DFT results

compound & system & functional & result \\
\hline
aqueous [SbCl2(OH)3]²⁻ & roughly square pyramidal, singlet & B3LYP-D4/C-PCM with no outer waters & minimum bond length r$_{min}$(Sb–Cl) 3.061 Å; longest Sb–Cl bond 3.193 Å; shortest Sb–OH bond length 2.043 Å; d$_{max}$(Sb–OH) 2.055 Å \\
aqueous [SbOCl2(OH)3]²⁻ & octahedral, singlet & B3LYP-D4/C-PCM with no outer waters & minimum bond length r$_{min}$(Sb–Cl) 2.568 Å; longest Sb–Cl bond 2.578 Å; Sb–O(oxo) bond distance 1.893 Å; shortest Sb–OH bond length 2.024 Å; d$_{max}$(Sb–OH) 2.036 Å \\
monoanion [SbCl$_{2}$(OH)$_{4}$]⁻ in water solution & octahedral, singlet & B3LYP-D4/C-PCM with no outer waters & minimum bond length r$_{min}$(Sb–Cl) 2.461 Å; longest Sb–Cl bond 2.488 Å; shortest Sb–OH bond length 1.990 Å; d$_{max}$(Sb–OH) 2.012 Å \\